Calculated properties

Q: What does r2SCAN meta-GGA give for ordered Sr0.25Ca0.75O [P-43m]?
A: The electron effective mass m* is 0.43 m_e.

Task: estimate the HISS result for ZrV4W [F-43m] (at 3 GPa) (remark: without LO-TO splitting).
Answer: ω_max(Γ) 313 1/cm

Task: estimate the GFN1-xTB (tight binding) result for 1T-niobium(IV) selenide (uniaxial strain ∥ [1-100]: +0.75%).
Answer: lowest zone-center optical phonon frequency (negative if imaginary) 101.3 1/cm

Measurements on unstrained Nb (phase not stated) find a band gap of 0 eV (a metal, no gap).
Task: estimate the HSEsol result for ω-columbium (uniaxial [1-100] strain of +3%, laterally clamped).
Answer: calculated VBM–CBM gap 0.00 eV

Task: estimate the HSE06+D3(BJ) result for CGa4Cl6O [R3m].
Answer: lowest zone-center optical phonon frequency (negative if imaginary) -61.87 1/cm

Q: What does r²SCAN+SOC give for TiVGe4 [F222]?
A: The E_form is -0.25 eV/atom.

Task: estimate the vdW-DF result for ScAl3N4 [R3m] (+1.5% biaxial strain in the (0001) plane).
Answer: calculated direct band gap 3.336 eV

Q: What does WC give for CaCoF6 [R-3m] (same cell size and shape as BaCoF6)?
A: The mean density of states in a window of roughly ±0.2 eV centred on E_F is 0.754 states/eV per atom, the electron spin polarization in an energy window around E_F is -99.97 % and the highest spin magnetic moment among all atomic sites is 0.763 μB.